Relaxed structures from a DFT study of interstitial La at the 90° Shockley partial in Si (Fd-3m)

They can include metastable forms and reference structures, such as a clean host or a free molecule. Learned potentials proposed many of the starting structures, and made any amorphous part.

The defect in the dipole's cell (LaSi576, charge -1), relaxed in r2SCAN:
577
Lattice="18.8433 -18.9121 -0.0004 21.0148 18.9121 -0.0003 0 0 15.3992" pbc="T T T"
Si 16.581 -15.351 0.04
Si 16.466 -12.993 0.021
Si 23.086 -12.99 0.045
Si 18.678 -12.204 0.028
Si 25.256 -12.151 0.047
Si 11.926 -9.866 0.019
Si 18.636 -9.845 -0.001
Si 25.222 -9.817 0.009
Si 20.849 -9.05 0.001
Si 7.471 -6.661 0.038
Si 9.703 -5.799 0.04
Si 35.821 0.414 0.025
Si 35.392 2.752 0.024
Si 32.948 6.645 0.018
Si 26.245 9.052 0.006
Si 28.484 9.854 0.02
Si 21.758 12.203 0.01
Si 23.973 12.994 0.03
Si 19.445 16.147 0.028
Si 21.021 -16.154 0.073
Si 9.696 -3.382 0.063
Si 5.081 -2.75 0.085
Si 38.045 -0.4 0.067
Si 2.53 0.404 0.128
Si 8.648 2.902 0.131
Si 4.351 3.57 0.09
Si 23.888 15.352 0.055
Si 4.774 -0.392 0.226
Si 9.098 0.624 0.526
Si 32.34 0.28 1.42
Si 11.357 0.634 1.436
Si 15.725 -0.4 1.716
Si 13.139 -3.483 1.832
Si 15.434 -2.748 1.84
Si 17.98 0.394 1.797
Si 31.952 2.649 1.808
Si 18.265 2.744 1.843
Si 11.771 2.917 1.796
Si 13.981 3.605 1.822
Si 15.316 -12.227 1.942
Si 15.286 -9.855 1.921
Si 21.935 -9.853 1.932
Si 28.516 -9.779 1.89
Si 17.517 -9.066 1.92
Si 10.805 -9.047 1.946
Si 24.128 -9.047 1.932
Si 30.726 -6.754 1.901
Si 17.546 -6.702 1.889
Si 24.136 -6.71 1.91
Si 13.075 -5.867 1.881
Si 19.777 -5.907 1.894
Si 26.336 -5.947 1.897
Si 32.909 -5.947 1.891
Si 26.367 -3.621 1.893
Si 32.849 -3.612 1.885
Si 19.88 -3.548 1.869
Si 28.57 -2.955 1.906
Si 35.008 -2.784 1.913
Si 22.113 -2.742 1.882
Si 22.357 -0.39 1.851
Si 34.687 -0.431 1.861
Si 24.602 0.402 1.866
Si 24.926 2.746 1.887
Si 20.5 3.546 1.868
Si 27.221 3.489 1.892
Si 34.2 3.492 1.948
Si 14.044 5.945 1.859
Si 20.617 5.905 1.887
Si 27.312 5.862 1.912
Si 29.575 6.619 1.922
Si 16.246 6.721 1.877
Si 22.851 6.695 1.903
Si 9.684 6.815 1.877
Si 29.597 9.022 1.94
Si 16.267 9.069 1.9
Si 22.891 9.057 1.919
Si 11.897 9.837 1.89
Si 18.474 9.845 1.902
Si 25.124 9.841 1.934
Si 18.447 12.194 1.913
Si 20.647 12.989 1.935
Si 20.561 15.342 1.949
Si 17.713 -16.156 1.972
Si 19.906 -15.354 1.994
Si 13.089 -13.042 1.952
Si 19.787 -13 1.961
Si 21.982 -12.204 1.965
Si 10.821 -6.639 1.953
Si 6.319 -5.893 1.968
Si 6.253 -3.519 2.001
Si 8.472 -2.654 2.021
Si 28.855 -0.655 1.97
Si 1.483 -0.403 2.043
Si 39.113 0.409 1.983
Si 5.448 2.77 2.026
Si 7.572 3.669 2.043
Si 7.509 6.002 1.978
Si 25.108 12.211 1.953
Si 22.755 16.144 1.981
Si 5.826 0.422 2.184
Si 8.099 -0.313 2.381
Si 30.895 -0.576 3.103
Si 12.368 -0.306 3.43
Si 14.656 0.406 3.615
Si 12.02 -2.651 3.747
Si 31.732 -2.736 3.737
Si 19.043 -0.405 3.736
Si 14.985 2.752 3.738
Si 10.772 3.769 3.745
Si 14.153 -9.074 3.842
Si 27.419 -9.031 3.822
Si 14.184 -6.688 3.811
Si 20.863 -6.701 3.826
Si 27.416 -6.709 3.824
Si 29.634 -6.012 3.832
Si 16.435 -5.917 3.809
Si 23.073 -5.897 3.832
Si 29.629 -3.7 3.837
Si 16.533 -3.551 3.773
Si 23.164 -3.544 3.818
Si 18.79 -2.76 3.788
Si 25.378 -2.759 3.824
Si 25.58 -0.407 3.823
Si 27.814 0.318 3.816
Si 21.286 0.404 3.773
Si 28.295 2.649 3.816
Si 21.578 2.754 3.796
Si 30.633 3.327 3.815
Si 17.204 3.543 3.768
Si 23.838 3.544 3.816
Si 30.694 5.755 3.833
Si 17.311 5.902 3.795
Si 23.953 5.905 3.83
Si 10.777 6.076 3.789
Si 19.529 6.696 3.812
Si 26.208 6.671 3.844
Si 12.994 6.757 3.788
Si 12.995 9.079 3.809
Si 19.565 9.054 3.829
Si 21.782 9.844 3.845
Si 15.182 9.881 3.822
Si 15.143 12.228 3.839
Si 17.346 12.986 3.831
Si 17.269 15.328 3.841
Si 21.023 -16.156 3.926
Si 16.599 -15.354 3.91
Si 16.45 -12.999 3.878
Si 23.087 -12.99 3.896
Si 18.667 -12.212 3.882
Si 25.257 -12.149 3.898
Si 11.917 -9.883 3.868
Si 18.626 -9.854 3.851
Si 25.224 -9.816 3.861
Si 20.84 -9.058 3.853
Si 7.473 -6.667 3.887
Si 9.702 -5.8 3.888
Si 9.697 -3.382 3.911
Si 5.08 -2.752 3.935
Si 38.07 -0.43 3.884
Si 35.861 0.338 3.878
Si 35.418 2.738 3.912
Si 4.351 3.57 3.941
Si 32.924 6.62 3.868
Si 26.245 9.05 3.858
Si 28.486 9.845 3.87
Si 21.758 12.203 3.862
Si 23.973 12.991 3.879
Si 23.886 15.351 3.906
Si 19.452 16.125 3.876
Si 2.52 0.401 3.992
Si 8.649 2.903 3.98
Si 4.768 -0.394 4.083
La 32.993 0.917 4.151
Si 9.1 0.624 4.372
Si 11.36 0.634 5.282
Si 15.725 -0.4 5.569
Si 11.772 2.918 5.644
Si 28.521 -9.777 5.74
Si 30.739 -6.755 5.743
Si 17.533 -6.718 5.74
Si 13.074 -5.868 5.729
Si 19.764 -5.919 5.746
Si 26.358 -5.903 5.749
Si 32.879 -5.832 5.738
Si 19.866 -3.557 5.722
Si 26.431 -3.561 5.748
Si 13.139 -3.484 5.681
Si 32.82 -3.443 5.74
Si 15.435 -2.748 5.691
Si 22.095 -2.749 5.738
Si 22.322 -0.393 5.718
Si 17.979 0.393 5.653
Si 18.264 2.743 5.693
Si 24.92 2.741 5.749
Si 20.499 3.546 5.721
Si 13.984 3.605 5.67
Si 14.045 5.946 5.707
Si 20.617 5.904 5.737
Si 16.248 6.72 5.718
Si 9.687 6.817 5.726
Si 16.268 9.068 5.735
Si 11.905 9.838 5.735
Si 17.718 -16.159 5.839
Si 19.909 -15.354 5.844
Si 19.79 -12.999 5.81
Si 15.273 -12.274 5.799
Si 21.985 -12.198 5.814
Si 15.262 -9.887 5.772
Si 21.943 -9.844 5.781
Si 17.498 -9.087 5.771
Si 10.802 -9.048 5.793
Si 24.137 -9.03 5.781
Si 24.154 -6.686 5.759
Si 10.82 -6.64 5.8
Si 6.32 -5.894 5.815
Si 6.254 -3.521 5.848
Si 28.642 -2.819 5.761
Si 35.058 -2.814 5.782
Si 28.814 -0.46 5.772
Si 24.552 0.402 5.75
Si 27.222 3.479 5.767
Si 34.04 5.803 5.802
Si 27.311 5.854 5.772
Si 7.511 6.002 5.827
Si 29.58 6.595 5.781
Si 22.851 6.695 5.756
Si 29.599 9.007 5.789
Si 22.892 9.057 5.77
Si 25.124 9.841 5.785
Si 18.473 9.854 5.752
Si 18.441 12.206 5.767
Si 25.108 12.211 5.803
Si 20.644 12.991 5.787
Si 20.556 15.344 5.813
Si 22.75 16.144 5.833
Si 8.472 -2.654 5.869
Si 34.819 -0.51 5.871
Si 1.445 -0.406 5.896
Si 39.055 0.395 5.855
Si 31.549 2.675 5.937
Si 5.45 2.77 5.875
Si 34.058 3.397 5.867
Si 7.574 3.67 5.892
Si 5.834 0.423 6.032
Si 31.038 0.224 6.05
Si 8.105 -0.313 6.229
Si 12.367 -0.306 7.28
Si 14.655 0.406 7.467
Si 16.533 -3.549 7.625
Si 18.789 -2.758 7.643
Si 12.02 -2.651 7.595
Si 19.041 -0.404 7.597
Si 21.283 0.405 7.647
Si 14.984 2.752 7.588
Si 17.204 3.544 7.617
Si 10.773 3.769 7.594
Si 17.311 5.902 7.64
Si 10.777 6.075 7.638
Si 12.994 6.757 7.637
Si 15.183 9.88 7.648
Si 15.145 12.227 7.646
Si 16.553 -15.366 7.743
Si 16.451 -13.009 7.723
Si 23.088 -12.99 7.744
Si 18.665 -12.213 7.726
Si 25.257 -12.15 7.746
Si 11.917 -9.873 7.715
Si 18.628 -9.854 7.698
Si 25.223 -9.817 7.708
Si 14.154 -9.068 7.692
Si 20.841 -9.056 7.7
Si 27.417 -9.034 7.668
Si 7.473 -6.667 7.734
Si 14.185 -6.684 7.659
Si 20.865 -6.699 7.675
Si 27.416 -6.715 7.669
Si 29.632 -6.026 7.659
Si 16.436 -5.914 7.66
Si 23.076 -5.894 7.68
Si 9.702 -5.8 7.736
Si 29.64 -3.721 7.669
Si 23.168 -3.541 7.664
Si 25.383 -2.752 7.672
Si 31.753 -2.796 7.747
Si 25.583 -0.4 7.687
Si 27.813 0.322 7.719
Si 28.265 2.663 7.737
Si 35.362 2.714 7.748
Si 21.577 2.755 7.651
Si 23.836 3.545 7.677
Si 23.952 5.906 7.684
Si 32.922 6.635 7.731
Si 19.528 6.697 7.661
Si 26.208 6.672 7.701
Si 12.995 9.08 7.657
Si 19.565 9.054 7.676
Si 26.245 9.051 7.71
Si 21.782 9.843 7.695
Si 28.487 9.845 7.717
Si 21.759 12.202 7.711
Si 17.348 12.981 7.703
Si 23.973 12.991 7.728
Si 17.27 15.319 7.722
Si 19.44 16.149 7.734
Si 21.026 -16.156 7.775
Si 9.696 -3.382 7.76
Si 5.081 -2.753 7.782
Si 38.028 -0.4 7.796
Si 2.522 0.401 7.829
Si 35.795 0.379 7.767
Si 8.65 2.902 7.83
Si 4.353 3.57 7.79
Si 30.665 5.833 7.762
Si 23.887 15.351 7.756
Si 4.769 -0.394 7.923
Si 30.566 3.445 7.867
Si 31.127 -0.567 8.221
Si 9.1 0.623 8.223
Si 11.358 0.633 9.133
Si 15.723 -0.398 9.422
Si 13.139 -3.481 9.53
Si 15.434 -2.746 9.541
Si 29.046 -0.621 9.476
Si 17.977 0.395 9.51
Si 18.262 2.746 9.545
Si 11.771 2.916 9.493
Si 13.982 3.605 9.519
Si 13.097 -13.021 9.649
Si 15.321 -12.214 9.643
Si 15.291 -9.845 9.619
Si 21.941 -9.847 9.63
Si 28.517 -9.782 9.589
Si 17.52 -9.06 9.619
Si 10.804 -9.038 9.645
Si 24.134 -9.037 9.63
Si 30.729 -6.76 9.588
Si 17.548 -6.698 9.59
Si 24.15 -6.696 9.607
Si 32.917 -5.966 9.598
Si 13.076 -5.864 9.579
Si 19.778 -5.904 9.596
Si 26.352 -5.924 9.595
Si 26.406 -3.592 9.596
Si 32.865 -3.642 9.613
Si 19.88 -3.546 9.574
Si 28.615 -2.909 9.59
Si 35.006 -2.774 9.633
Si 22.113 -2.74 9.59
Si 22.352 -0.387 9.583
Si 24.594 0.405 9.627
Si 24.914 2.749 9.617
Si 20.498 3.548 9.575
Si 14.044 5.945 9.556
Si 20.615 5.906 9.588
Si 27.306 5.872 9.64
Si 16.247 6.721 9.561
Si 22.849 6.696 9.609
Si 9.684 6.813 9.575
Si 16.268 9.068 9.572
Si 22.891 9.058 9.621
Si 11.897 9.834 9.583
Si 18.476 9.843 9.605
Si 25.123 9.842 9.636
Si 18.449 12.19 9.621
Si 20.646 12.993 9.635
Si 17.713 -16.152 9.671
Si 19.905 -15.352 9.687
Si 19.79 -12.998 9.656
Si 21.985 -12.199 9.662
Si 10.822 -6.633 9.65
Si 6.319 -5.892 9.664
Si 6.254 -3.519 9.697
Si 8.473 -2.654 9.719
Si 1.484 -0.402 9.75
Si 34.712 -0.415 9.678
Si 39.117 0.411 9.698
Si 31.966 2.678 9.678
Si 5.45 2.769 9.725
Si 27.202 3.497 9.656
Si 34.191 3.525 9.66
Si 7.573 3.668 9.742
Si 7.509 6.001 9.677
Si 29.559 6.662 9.673
Si 29.589 9.05 9.66
Si 25.108 12.212 9.653
Si 20.557 15.348 9.654
Si 22.753 16.145 9.682
Si 32.472 0.362 9.806
Si 5.827 0.421 9.879
Si 8.1 -0.314 10.077
Si 12.365 -0.305 11.13
Si 14.65 0.407 11.317
Si 12.02 -2.65 11.446
Si 14.981 2.754 11.438
Si 10.771 3.766 11.444
Si 18.638 -9.843 11.548
Si 14.164 -9.055 11.541
Si 27.42 -9.031 11.519
Si 14.189 -6.675 11.509
Si 20.878 -6.689 11.525
Si 27.424 -6.71 11.519
Si 29.642 -6.017 11.516
Si 16.441 -5.907 11.509
Si 23.091 -5.882 11.529
Si 29.664 -3.708 11.517
Si 16.535 -3.544 11.474
Si 23.195 -3.525 11.515
Si 18.792 -2.754 11.492
Si 31.81 -2.847 11.532
Si 25.415 -2.725 11.517
Si 19.047 -0.401 11.45
Si 25.776 -0.382 11.496
Si 28.128 0.275 11.514
Si 21.295 0.404 11.5
Si 28.39 2.644 11.533
Si 21.573 2.755 11.507
Si 17.199 3.548 11.466
Si 23.829 3.546 11.536
Si 17.307 5.907 11.489
Si 23.948 5.908 11.539
Si 10.775 6.072 11.487
Si 19.526 6.695 11.513
Si 12.991 6.754 11.486
Si 19.565 9.05 11.529
Si 12.994 9.076 11.506
Si 15.196 9.837 11.509
Si 21.78 9.846 11.545
Si 15.172 12.165 11.515
Si 17.351 12.991 11.54
Si 21.024 -16.154 11.621
Si 16.574 -15.351 11.589
Si 16.466 -12.992 11.57
Si 23.088 -12.988 11.593
Si 18.678 -12.202 11.576
Si 25.257 -12.149 11.596
Si 11.926 -9.857 11.566
Si 25.225 -9.815 11.558
Si 20.85 -9.047 11.551
Si 7.469 -6.65 11.592
Si 9.703 -5.796 11.588
Si 9.697 -3.38 11.611
Si 5.082 -2.752 11.633
Si 38.046 -0.396 11.598
Si 35.821 0.405 11.564
Si 35.383 2.751 11.582
Si 30.727 3.387 11.573
Si 4.353 3.571 11.638
Si 30.712 5.799 11.569
Si 26.201 6.68 11.56
Si 32.948 6.658 11.571
Si 26.242 9.058 11.566
Si 28.478 9.871 11.58
Si 21.758 12.205 11.56
Si 23.973 12.993 11.579
Si 17.266 15.341 11.552
Si 23.888 15.352 11.605
Si 19.445 16.15 11.577
Si 31.411 -0.54 11.662
Si 2.533 0.405 11.689
Si 8.648 2.901 11.68
Si 4.776 -0.393 11.782
Si 9.099 0.623 12.071
Si 11.357 0.634 12.983
Si 15.718 -0.397 13.27
Si 11.77 2.916 13.345
Si 28.516 -9.787 13.438
Si 30.73 -6.768 13.441
Si 17.551 -6.694 13.439
Si 32.925 -5.991 13.439
Si 13.077 -5.862 13.43
Si 19.782 -5.902 13.444
Si 26.373 -5.894 13.444
Si 32.872 -3.672 13.432
Si 13.139 -3.48 13.382
Si 19.883 -3.543 13.419
Si 26.449 -3.55 13.439
Si 28.675 -2.854 13.445
Si 15.434 -2.745 13.391
Si 22.118 -2.739 13.432
Si 22.408 -0.391 13.41
Si 17.97 0.399 13.354
Si 24.682 0.389 13.427
Si 32.633 0.366 13.362
Si 18.255 2.75 13.395
Si 24.955 2.739 13.445
Si 20.49 3.549 13.424
Si 13.981 3.606 13.371
Si 14.043 5.947 13.408
Si 20.611 5.905 13.439
Si 16.249 6.711 13.421
Si 9.684 6.809 13.425
Si 16.273 9.054 13.439
Si 11.897 9.827 13.435
Si 17.718 -16.148 13.518
Si 19.91 -15.349 13.537
Si 13.107 -13.013 13.494
Si 19.795 -12.993 13.507
Si 15.33 -12.208 13.491
Si 21.99 -12.193 13.512
Si 15.295 -9.84 13.469
Si 21.949 -9.838 13.48
Si 17.524 -9.056 13.469
Si 10.809 -9.037 13.495
Si 24.144 -9.025 13.48
Si 24.167 -6.679 13.457
Si 10.822 -6.632 13.502
Si 6.317 -5.885 13.52
Si 35.011 -2.781 13.473
Si 29.23 -0.569 13.456
Si 34.819 -0.415 13.49
Si 39.082 0.407 13.54
Si 31.999 2.66 13.467
Si 27.26 3.462 13.456
Si 34.205 3.534 13.502
Si 27.326 5.848 13.47
Si 7.508 5.999 13.527
Si 29.581 6.636 13.48
Si 22.843 6.7 13.458
Si 29.599 9.036 13.493
Si 22.888 9.061 13.471
Si 18.474 9.848 13.453
Si 25.119 9.849 13.487
Si 18.447 12.2 13.465
Si 25.106 12.217 13.504
Si 20.646 12.995 13.485
Si 20.557 15.35 13.502
Si 22.753 16.146 13.531
Si 6.254 -3.515 13.55
Si 8.473 -2.654 13.57
Si 1.462 -0.402 13.594
Si 5.448 2.768 13.575
Si 7.572 3.667 13.592
Si 5.838 0.423 13.732
Si 8.107 -0.313 13.93
Si 31.346 -0.619 14.944
Si 12.363 -0.306 14.981
Si 14.649 0.406 15.167
Si 16.536 -3.545 15.323
Si 31.797 -2.884 15.329
Si 18.794 -2.754 15.337
Si 12.019 -2.651 15.297
Si 19.054 -0.401 15.282
Si 28.048 0.279 15.334
Si 21.305 0.402 15.316
Si 14.98 2.752 15.289
Si 21.581 2.754 15.342
Si 30.699 3.392 15.35
Si 17.198 3.547 15.322
Si 10.771 3.767 15.296
Si 17.307 5.905 15.348
Si 10.775 6.073 15.339
Si 12.991 6.757 15.339
Si 14.163 -9.059 15.391
Si 27.418 -9.035 15.367
Si 14.189 -6.678 15.36
Si 20.874 -6.692 15.373
Si 27.417 -6.715 15.367
Si 29.636 -6.029 15.37
Si 16.441 -5.909 15.358
Si 23.087 -5.887 15.378
Si 29.642 -3.722 15.376
Si 23.185 -3.532 15.359
Si 25.404 -2.74 15.362
Si 25.735 -0.395 15.375
Si 28.365 2.64 15.391
Si 23.841 3.542 15.358
Si 30.707 5.801 15.394
Si 23.952 5.905 15.376
Si 19.525 6.696 15.363
Si 26.208 6.673 15.387
Si 12.992 9.079 15.361
Si 19.564 9.052 15.377
Si 15.193 9.846 15.367
Si 21.78 9.845 15.395
Si 15.166 12.178 15.376
Si 17.35 12.988 15.389
Si 17.267 15.337 15.394
